AuNaLi<sub>2</sub>O (P4/mmm, No. 123) was studied in WC, where its average electron effective mass equals 0.29 m0.
Within PBEsol+D3(BJ), CdZn<sub>2</sub>Mg<sub>2</sub>S<sub>5</sub> (Cm, No. 8) is found to have an average electron effective mass of 0.19 m0.
La2CrMoO8 (C2) was studied in r2SCAN (remark: doubtful), where its average electron effective mass equals 2.37 m0.
Within r2SCAN+rVV10, CdPb<sub>2</sub>O<sub>2</sub>I<sub>2</sub> (C2/m, No. 12) (remark: doubtful) is found to have an average electron effective mass of 0.44 m0.
In3Al4P6As (R3m) was studied in PBEsol, where its average electron effective mass equals 0.37 m0.
Cu<sub>2</sub>GeO<sub>2</sub> (C2/c, No. 15) was studied in PBEsol, where its average electron effective mass equals 0.47 m0.
CaCd2ZnO4 (Imma) was studied in r2SCAN, where its average electron effective mass equals 0.22 m0.
Within TASK, YInN2 (Pmn21) is found to have an average electron effective mass of 0.32 m0.
Within PBEsol, K<sub>3</sub>BrCl<sub>2</sub>F<sub>6</sub> (C2/m, No. 12) is found to have an average electron effective mass of 1.19 m0.
Within GLLB-SC, SrSbH (R3m, No. 160) is found to have an average electron effective mass of 0.38 m0.
Within vdW-DF2, ScBr<sub>2</sub>Cl (C2/m, No. 12) (remark: doubtful) is found to have an average electron effective mass of 1.93 m0.
WSrCd<sub>2</sub>O<sub>6</sub> (C2/m, No. 12) was studied in r2SCAN+D3(BJ), where its average electron effective mass equals 0.65 m0.
Within r2SCAN, Ir<sub>3</sub>Rb<sub>2</sub>CsTe<sub>6</sub> (Cm, No. 8) (remark: doubtful) is found to have an average electron effective mass of 0.29 m0.
Ag<sub>4</sub>Ge<sub>2</sub>S<sub>4</sub>TeSe (Cm, No. 8) was studied in v2-sregTM, where its average electron effective mass equals 0.13 m0.
ZnCd<sub>3</sub>STe<sub>3</sub> (R3m, No. 160) was studied in r2SCAN+D3(BJ), where its average electron effective mass equals 0.12 m0.
Within r2SCAN, Nb<sub>2</sub>InLuO<sub>8</sub> (Cm, No. 8) is found to have an average electron effective mass of 1.47 m0.
LiICl<sub>2</sub> (R-3m, No. 166) was studied in HSE03, where its average electron effective mass equals 1.76 m0.
Within PBEsol, Mg<sub>2</sub>CaSe<sub>3</sub> (Immm, No. 71) is found to have an average electron effective mass of 0.17 m0.
ZrAgKF<sub>6</sub> (P312, No. 149) was studied in PBEsol, where its average electron effective mass equals 0.74 m0.
tetragonal Sr2NaAsO (#123) was studied in r2SCAN, where its average electron effective mass equals 0.24 m0.
CdCu<sub>2</sub>SiSeTe<sub>3</sub> (Cm, No. 8) was studied in LDA (remark: doubtful), where its average electron effective mass equals 0.06 m0.
CdCs<sub>2</sub>Cl<sub>3</sub>I (I4mm, No. 107) was studied in TASK, where its average electron effective mass equals 0.60 m0.
Hg<sub>2</sub>SiSe<sub>2</sub>S<sub>2</sub> (P1, No. 1) was studied in r2SCAN, where its average electron effective mass equals 0.19 m0.
Within GLLB-SC, BeHgS2 (P-4m2) is found to have an average electron effective mass of 0.21 m0.
InAl4N5 (I-4) was studied in PBEsol, where its average electron effective mass equals 0.26 m0.
K<sub>3</sub>H<sub>2</sub>F (Immm, No. 71) was studied in SG4, where its average electron effective mass equals 0.68 m0.
Within r2SCAN, AlIn<sub>2</sub>ScN<sub>4</sub> (P2/m, No. 10) is found to have an average electron effective mass of 0.18 m0.
Al<sub>4</sub>N<sub>3</sub>P (Cm, No. 8) was studied in r2SCAN, where its average electron effective mass equals 0.28 m0.
AlGa<sub>2</sub>In<sub>3</sub>P<sub>6</sub> (Pmm2, No. 25) was studied in PBEsol, where its average electron effective mass equals 0.11 m0.
Within r2SCAN, HgBe7S5Se3 (P3m1) is found to have an average electron effective mass of 0.90 m0.
PtSeO4 (I-4) was studied in PBEsol, where its average electron effective mass equals 0.68 m0.
Within r2SCAN, ZnPb<sub>4</sub>S<sub>4</sub>Te (Imm2, No. 44) is found to have an average electron effective mass of 0.82 m0.